First-principles data

When SrMnP (P4/nmm, No. 129) (at 4.5 gigapascals) is calculated with DFT-r2SCAN (remark: doubtful), the VRH shear modulus G is 38.15 GPa, the Young's modulus E in the Hill approximation is 94.90 GPa, the elastic tensor component C11 is 156.2 GPa, the elastic tensor component C12 is 64.77 GPa, the elastic tensor component C13 is 39.96 GPa and the elastic tensor component C33 is 52.64 GPa.

We ran PBE0@PBE on Ge2N2O (Cmc2_1, No. 36) and found that its theoretical E_g^dir is 5.168 eV.